DFT results

1. ZnGaScO4 in R3m, at the lattice parameters of InGaZnO4: DFT-PBE mean electron effective mass 0.31 m_e